Simulation summary

formula; space group; theory; result
tetragonal SrPdCuGe2; I-4m2, No. 119; PBEsol; "elastic constant C33 124.1 GPa; elastic constant C44 36.54 GPa; Poisson's ratio (Hill average) 0.321; longitudinal speed of sound in a polycrystal 4.300 km/s; transverse speed of sound in a polycrystal 2.208 km/s; elastic Debye temperature 277.0 K"
trigonal LiGeP; P3m1, No. 156; PBEsol; "hole mass (harmonic mean over directions) 0.501 m_e; shear modulus (Hill average) 24.39 GPa; Young's modulus (Hill average) 61.18 GPa; elastic constant C11 120.3 GPa; elastic constant C12 28.03 GPa"